Computed values

| compound | symmetry | system | lab value | method | remark | result |
|---|---|---|---|---|---|---|
| Pb4H8N2S2 | C2/c | - | - | rVV10 | - | theoretical E_g^dir 1.406 eV |
| NbW3Se7Te | P3m1 | - | - | r2SCAN+D3(BJ) | - | electronic DOS in a window of about ±0.4 eV centered on the Fermi energy 0.259 states/eV per atom |
| WNbTe4 | Cmm2, #35 | - | - | rev-vdW-DF2 | - | V/N 26.2 Å^3/atom |
| Ba2InBi5 | I4mm | - | - | DFT-PBEsol | - | formation energy from the elements -0.52 eV per atom |
| carbon disulphide | Pa-3, #205 | - | - | DFT (LDA) | - | theoretical E_g^dir 3.368 eV |
| gamma′-TaCo3 | - | +1.5% uniaxial strain along [111] | unstrained TaCo3 (α, Cu3Au type, Pm-3m): a = 3.647 Å (metastable phase, X-ray diffraction), density = 12.25 g/cm³ (X-ray density, metastable phase, X-ray diffraction) | DFT-r2SCAN | - | a 3.613 Å; crystal density 12.60 g/cm³; mean nearest-neighbour distance 2.539 Å; smallest first-neighbour distance of tantalum 2.539 Å; maximum distance from Ta to its first-shell neighbors 2.570 Å; average lateral strain -0.307 % |
| calcium thiosilicate | P21/m, #11 | - | - | PET-OMat-S (machine-learned potential) | - | formation energy from the elements -1.50 eV per atom |
| Pb2Hg3ZnS6 | P3m1, #156 | - | - | B1WC | - | theoretical band-gap energy 1.47 eV |
| PbLi4P2 | Cmmm | - | - | rev-vdW-DF2 | - | electronic DOS in a window of about ±0.2 eV centered on the Fermi energy 0.386 states/eV per atom |
| Na2MgSnSSe3 | Cm, #8 | - | - | DFT (LDA) | - | V/N 27.9 Å^3/atom |
| HfZn3AlGa2 | C2/c, #15 | - | - | DFT-r2SCAN | - | crystal density 7.243 g/cm³; mean nearest-neighbour distance 2.746 Å; a 9.948 Å; b-axis length 5.493 Å; c 9.595 Å; interaxial angle β in the conventional cell 108.9 ° |
| VSn | P213, #198 | - | - | PET-OMat-S (machine-learned potential) | - | V/N 18.1 Å^3/atom |
| SnGa4Te7 | Pc, #7 | - | - | DFT-r2SCAN | - | theoretical band-gap energy 1.37 eV |
| GaSe2 | P1 | +2.4% uniaxial strain along [100], other dimensions held | - | DFT-HSE06 | - | mean nearest-neighbour distance 2.368 Å; smallest first-neighbour distance of selenium 2.327 Å; maximum distance from Se to its first-shell neighbors 2.521 Å |
| Cd2Zn4SSe5 | Cm | - | - | DFT-r2SCAN | - | theoretical band-gap energy 1.53 eV |
| NiCuAl2 | P4/mmm, #123 | - | - | optB88-vdW | - | electronic DOS in a window of about ±0.2 eV centered on the Fermi energy 0.235 states/eV per atom; avg. Fermi velocity v_F 9.164 10⁵ m/s |
| K2SI3Br3 | Fmm2, #42 | - | - | mTASK | doubtful | directional harmonic mean hole mass ⟨1/m_h*⟩⁻¹ 0.917 m₀ |
| LaMn2Si2N | Cmmm | +1% uniaxial strain along [100] | - | PBEsol+DMFT | - | largest long-lived d-shell local moment in the paramagnetic state 2.083 μ_B; largest instantaneous d-electron local moment 2.643 μ_B |
| NaAgI6 | P-1, #2 | - | - | AM05 | doubtful: it relaxed to a cell whose proportions differ from the given one's by over 8% | directional harmonic mean hole mass ⟨1/m_h*⟩⁻¹ 0.227 m₀ |
| CoCuAs | F-43m, #216 | - | - | DFT-r2SCAN | - | V/N 13.8 Å^3/atom |
| SrTlO6I | P312, #149 | -2% uniaxial strain along [1-100] | - | DD-r2SCANH | - | theoretical band-gap energy 4.62 eV |
| Hf2Co3Ni4 | C2/m, #12 | -2.4% biaxial strain in the (010) plane, other dimensions held | - | DFT-r2SCAN | - | electronic DOS in a window of about ±0.2 eV centered on the Fermi energy 0.698 states/eV per atom; spin polarization near the Fermi level -31.30 %; largest single-site spin moment (m_max) 1.493 μ_B; strain-induced change in total energy 22.06 meV per atom; average in-plane normal stress (+ tensile, − compressive) -12.06 GPa |
| strontium dicarbide | P-1, #2 | started as P-1 (form 1) | SrC2 (I4/mmm): formation enthalpy = -75 kJ/mol, or -0.259 eV/atom (298 K) | AM05 | doubtful: it includes the strain energy of another functional's geometry | formation energy from the elements 0.11 eV per atom |
| BaAgBr6 | R-3m | - | - | DFT-r2SCAN | - | formation energy from the elements -1.11 eV per atom |